| compound | space group | functional | reflectance at 450 nm [%] | reflectance at 550 nm [%] | reflectance at 633 nm [%] | reflectance at 650 nm [%] |
|---|---|---|---|---|---|---|
| orthorhombic Cu2MgLa | Pmmn | r2SCAN | 47 | 58 | 57 | 58 |
| La2Pt4AgGa3 | P-4m2 | r2SCAN | 40 | 45 | 56 | 57 |
| LaCu3Zn | I4mm | r2SCAN | 50 | 62 | 70 | 71 |
| monoclinic BiSc6As3P2 | C2/m | r2SCAN | 42 | 42 | 42 | 42 |
| tetragonal Pd2NiZr | P4/mmm | r2SCAN | 59 | 64 | 66 | 65 |
| tetragonal AlZnSb2 | I-42d | r2SCAN+rVV10 | 28 | 14 | 11 | 14 |
| monoclinic Au5Ag5Pd2 | C2/m | r2SCAN | 53 | 62 | 69 | 70 |
| Mn2ZnC | P63/mmc | r2SCAN | 46 | 48 | 53 | 53 |
| Au2InBi2 | P63/mmc | r2SCAN+rVV10 | 64 | 67 | 71 | 72 |
| MgCu2Ag | Pmmn | r2SCAN | 65 | 83 | 89 | 90 |
| tetragonal Ir3MgLa2Ge4 | P-4m2 | r2SCAN | 39 | 44 | 48 | 51 |
| tetragonal Os2PuSi2 | I4/mmm | r2SCAN | 43 | 42 | 45 | 46 |
| hexagonal SnInY4C2 | P-6m2 | r2SCAN | 39 | 46 | 52 | 53 |
| hexagonal Al12Pt7Ba2 | P-6 | r2SCAN | 45 | 50 | 57 | 57 |
| CsCl-type AuTm | - | r2SCAN | 33 | 42 | 65 | 68 |
| orthorhombic Au4AgCu2 | Pbam | r2SCAN | 50 | 62 | 70 | 72 |